We ran vdW-DF2 on selenium substituting for copper (site 2 of 2) in BaCu$_3$O$_4$ in #65 (1 out of 12) (remark: doubtful: it includes the strain energy of another functional's geometry) and found that its substitution energy is 1.44 eV.
When Al substituting for In (12-fold site) in Sc3Rh2In4 in P-6 (1 in 12) is calculated with N12, the substitution energy is -0.39 eV.
When phosphorus substituting for carbon in La$_5$Pb$_3$C in #193 (1 out of 4) is calculated with MACE-MPA-0 (machine-learned potential), the substitution energy is -2.92 eV.
We ran DFT-PBEsol on aluminum substituting for mercury (site 2 of 2) in CdHg$_3$Te$_4$ in #115 (1 out of 12) and found that its substitution energy is -0.03 eV.
We ran hybrid DFT (HSE06) on hydrogen substituting for oxygen (site 7 of 9) in δ-SrSiO$_3$ (1 out of 18) (remark: doubtful: it includes the strain energy of another functional's geometry) and found that its substitution energy is 7.25 eV.
When antimony substituting for tin (site 1 of 3) in TiFe$_6$Sn$_6$ in #191 (1 out of 18) is calculated with r2SCAN+rVV10 (remark: not the ground state; doubtful: it includes the strain energy of another functional's geometry), the substitution energy is 0.16 eV.
When gadolinium substituting for titanium in B2 TiRu (1 out of 16) is calculated with DFT-PBEsol, the substitution energy is 2.09 eV.
We ran hybrid DFT (HSE06) on chromium substituting for aluminum (4-fold site) in rhombohedral Al$_4$C$_3$ in #166 (1 out of 36) and found that its substitution energy is 2.31 eV.
We ran DFT (r2SCAN) on arsenic substituting for silicon (next to 3 Mo, 5 Si and 2 W) in W$_3$MoGe$_2$Si$_6$ in #12 (1 out of 18) and found that its substitution energy is 1.12 eV.
We ran r2SCAN+rVV10 on Ge substituting for Fe in L10 NiFe in P4/mmm (1 in 16) (remark: doubtful: it includes the strain energy of another functional's geometry) and found that its substitution energy is -0.20 eV.
When gold substituting for copper in Sc$_3$Cu$_3$SiGe$_2$ in #157 (1 out of 9) is calculated with DFT-PBEsol, the substitution energy is -0.27 eV.
When indium substituting for scandium in Sc$_2$MnS$_4$ in #141 (1 out of 8) is calculated with hybrid DFT (HSE06) (remark: not the ground state; doubtful: it includes the strain energy of another functional's geometry), the substitution energy is 3.93 eV.
When germanium substituting for arsenic in MgPd$_7$As$_2$Te$_2$ in #139 (1 out of 4) is calculated with optB88-vdW (remark: doubtful: it includes the strain energy of another functional's geometry), the substitution energy is 0.04 eV.
When Br substituting for S (site 1 of 4) in Ga8TeSe3S4 in Pm (1 in 8) is calculated with DFT (LDA) (remark: doubtful: it includes the strain energy of another functional's geometry), the substitution energy is 0.91 eV.
We ran DFT (r2SCAN) on lead substituting for tin (next to 2 Ge and 2 Sn) in SnGe$_3$ in #2 (1 out of 8) and found that its substitution energy is 0.44 eV.
When niobium substituting for tantalum in BaTa$_2$O$_6$ in #12 (1 out of 12) is calculated with hybrid DFT (HSE06) (remark: doubtful: two programs disagree under PBEsol), the substitution energy is 0.56 eV.